| Crystal | System | Functional | Remark | Optical level for charge -2 to -1, above the valence-band maximum of monoclinic HfO₂ [eV] | Reorganisation energy released in charge state -1 after vertical charge transition from -2 [eV] | ΔQ (-1/-2) [amu^½ Å] |
|---|---|---|---|---|---|---|
| an O vacancy near the interface of monoclinic HfO2(001) on amorphous SiO2 | 1.7 Å into the monoclinic HfO2 from interface 2, at a site bonded to 3 Hf | HSE06 | one site in one model; a metastable level; this method missed its lab check; includes rebonding | 4.29 | 1.25 | 11.3 |